Computed values

Formula; System; Theory; Remark; E_B of occupied level 10 (numbered from the HOMO, degenerate levels grouped) [eV]; E_B of occupied level 11 (numbered from the HOMO, degenerate levels grouped) [eV]; E_B of occupied level 12 (numbered from the HOMO, degenerate levels grouped) [eV]; E_B of occupied level 13 (numbered from the HOMO, degenerate levels grouped) [eV]
gaseous SiCl2(OH2); name: aquadichlorosilicon; G0W0@ωB97X-D3(BJ)//ωB97X-D3(BJ); not checked against measurements; 20.9; 24.6; 25.2; 34.6